First-principles data

Within r²SCAN, Ba$_{6}$NiAu$_{2}$ in Pnnm, orthorhombic is found to have a nearest neighbours (Ba–Ni) of 3.11 Å and a nearest neighbours (Ba–Au) of 3.28 Å.
Within r²SCAN, Ba3Ag2Sn3 in Cmcm is found to have a nearest neighbours (Sn–Sn) of 2.81 Å, a nearest neighbours (Ag–Sn) of 2.87 Å, a nearest neighbours (Ba–Ag) of 3.56 Å and a nearest neighbours (Ba–Sn) of 3.56 Å.
Within r²SCAN, VMnGa2 in P4/mmm is found to have a nearest neighbours (Ga–Ga) of 2.68 Å, a nearest neighbours (Mn–Mn) of 2.68 Å and a nearest neighbours (V–V) of 2.68 Å.
C$_{14}$H$_{17}$BrN$_{2}$ in P2$_{1}$, monoclinic was studied in r2SCAN+rVV10, where its nearest neighbours (H–N) equals 1.02 Å, its nearest neighbours (C–H) equals 1.08 Å, its nearest neighbours (C–C) equals 1.39 Å and its nearest neighbours (H–Br) equals 2.26 Å.
Within r²SCAN, Ba$_{2}$Pt$_{4}$Ga$_{3}$Al in P-4m2, tetragonal is found to have a nearest neighbours (Pt–Ga) of 2.56 Å, a nearest neighbours (Pt–Al) of 2.58 Å and a nearest neighbours (Ba–Pt) of 3.42 Å.
TlCeF5 in Immm was studied in r²SCAN, where its nearest neighbours (Ce–F) equals 2.10 Å and its nearest neighbours (Tl–F) equals 2.70 Å.
Y$_{4}$Cu$_{3}$O$_{4}$S$_{4}$ in I-42m, tetragonal was studied in r²SCAN, where its nearest neighbours (Y–O) equals 2.22 Å and its nearest neighbours (Cu–S) equals 2.34 Å.
Within r2SCAN+rVV10, Au$_{2}$HfTe$_{3}$ in P2$_{1}$/m, monoclinic is found to have a nearest neighbours (Au–Te) of 2.72 Å and a nearest neighbours (Hf–Te) of 2.77 Å.
Within r²SCAN, Mg$_{2}$IrSi$_{2}$ in P4/mbm, tetragonal is found to have a nearest neighbours (Si–Si) of 2.34 Å, a nearest neighbours (Ir–Si) of 2.43 Å and a nearest neighbours (Mg–Si) of 2.66 Å.
Within r²SCAN, NbCo2Zn in Fm-3m is found to have a nearest neighbours (Co–Zn) of 2.57 Å and a nearest neighbours (Nb–Co) of 2.57 Å.
Within r²SCAN, La$_{5}$ZnGa$_{4}$ in P4/mmm, tetragonal is found to have a nearest neighbours (La–Ga) of 3.23 Å and a nearest neighbours (La–Zn) of 3.27 Å.
Within r²SCAN, Li$_{2}$YNpO$_{6}$ in R-3, rhombohedral is found to have a nearest neighbours (Li–O) of 1.97 Å, a nearest neighbours (Np–O) of 2.01 Å and a nearest neighbours (Y–O) of 2.27 Å.
Within r2SCAN+rVV10, C$_{7}$H$_{12}$N$_{4}$O$_{3}$S in P2$_{1}$, monoclinic is found to have a nearest neighbours (H–O) of 0.98 Å, a nearest neighbours (H–N) of 1.01 Å, a nearest neighbours (C–H) of 1.08 Å, a nearest neighbours (C–N) of 1.33 Å, a nearest neighbours (C–C) of 1.38 Å and a nearest neighbours (O–S) of 1.45 Å.
Within r2SCAN+U, copper hydrogen selenite in P2$_{1}$/c, monoclinic is found to have a nearest neighbours (H–O) of 1.00 Å, a nearest neighbours (Se–O) of 1.68 Å and a nearest neighbours (Cu–O) of 1.95 Å.
Within r²SCAN, HfIr2Zn in P4/mmm is found to have a nearest neighbours (Ir–Zn) of 2.68 Å and a nearest neighbours (Hf–Ir) of 2.76 Å.
C9H8MgN2O6 in Cc was studied in r2SCAN+rVV10, where its nearest neighbours (H–O) equals 0.97 Å, its nearest neighbours (N–H) equals 1.02 Å, its nearest neighbours (H–C) equals 1.08 Å, its nearest neighbours (C–O) equals 1.26 Å, its nearest neighbours (N–C) equals 1.32 Å and its nearest neighbours (C–C) equals 1.38 Å.
Within r²SCAN, ScNi4Cd in F-43m is found to have a nearest neighbours (Ni–Ni) of 2.40 Å, a nearest neighbours (Ni–Cd) of 2.82 Å and a nearest neighbours (Sc–Ni) of 2.83 Å.
Within r²SCAN, LaMg$_{6}$Cu$_{2}$ in P4/mmm, tetragonal is found to have a nearest neighbours (Cu–Cu) of 2.44 Å, a nearest neighbours (Mg–Cu) of 2.72 Å, a nearest neighbours (Mg–Mg) of 3.06 Å and a nearest neighbours (La–Cu) of 3.30 Å.
Ni$_{3}$Mn$_{3}$S$_{8}$ in R-3m, rhombohedral was studied in r²SCAN, where its nearest neighbours (Ni–S) equals 2.18 Å and its nearest neighbours (Mn–S) equals 2.37 Å.
Mg$_{3}$ZnV$_{8}$O$_{16}$ in C2, monoclinic was studied in r2SCAN+U, where its nearest neighbours (Mg–O) equals 1.96 Å, its nearest neighbours (Zn–O) equals 1.96 Å and its nearest neighbours (V–O) equals 2.00 Å.
Y$_{3}$Ni$_{4}$Cu$_{2}$ in C2/m, monoclinic was studied in r²SCAN, where its nearest neighbours (Ni–Cu) equals 2.41 Å and its nearest neighbours (Y–Ni) equals 2.73 Å.
Within r²SCAN, HfPtAuZn in F-43m, cubic is found to have a nearest neighbours (Hf–Au) of 2.80 Å, a nearest neighbours (Hf–Pt) of 2.80 Å and a nearest neighbours (Pt–Zn) of 2.80 Å.
Within r²SCAN, Ag$_{3}$GaAl$_{2}$ in P2$_{1}$/m, monoclinic is found to have a nearest neighbours (Ag–Al) of 2.74 Å and a nearest neighbours (Ag–Ga) of 2.75 Å.
RhPd$_{3}$Cu$_{2}$ in P4/mmm, tetragonal was studied in r²SCAN, where its nearest neighbours (Pd–Cu) equals 2.61 Å and its nearest neighbours (Rh–Pd) equals 2.74 Å.
SrLaMg in I4mm, tetragonal was studied in r²SCAN, where its nearest neighbours (La–Mg) equals 3.42 Å and its nearest neighbours (Sr–Mg) equals 3.61 Å.
ScRuIn in Cmcm was studied in r²SCAN, where its nearest neighbours (Sc–Ru) equals 2.69 Å and its nearest neighbours (Ru–In) equals 2.75 Å.
Within r²SCAN, SrLaAuO$_{3}$ in Cmcm, orthorhombic is found to have a nearest neighbours (Au–O) of 2.00 Å, a nearest neighbours (La–O) of 2.39 Å and a nearest neighbours (Sr–O) of 2.42 Å.
Within r²SCAN, Y$_{12}$Ni$_{5}$Bi in Immm, orthorhombic is found to have a nearest neighbours (Ni–Ni) of 2.48 Å, a nearest neighbours (Y–Ni) of 2.64 Å and a nearest neighbours (Y–Bi) of 3.40 Å.
CaPt$_{5}$B$_{2}$ in Immm, orthorhombic was studied in r²SCAN, where its nearest neighbours (Pt–B) equals 2.09 Å and its nearest neighbours (Ca–Pt) equals 3.06 Å.
Tl$_{2}$CuF$_{8}$ in C2/m, monoclinic was studied in r²SCAN, where its nearest neighbours (Cu–F) equals 1.85 Å and its nearest neighbours (Tl–F) equals 2.14 Å.
Mo$_{2}$O$_{2}$(PO$_{4}$)(P$_{2}$O$_{7}$) in C2/c, monoclinic was studied in r2SCAN+U, where its nearest neighbours (P–O) equals 1.48 Å and its nearest neighbours (Mo–O) equals 1.66 Å.
Within r2SCAN+rVV10, C$_{12}$H$_{14}$CoF$_{2}$N$_{2}$O$_{8}$ in C2/m, monoclinic is found to have a nearest neighbours (H–O) of 0.98 Å, a nearest neighbours (H–C) of 1.08 Å, a nearest neighbours (C–O) of 1.26 Å, a nearest neighbours (C–F) of 1.33 Å, a nearest neighbours (N–C) of 1.33 Å and a nearest neighbours (C–C) of 1.38 Å.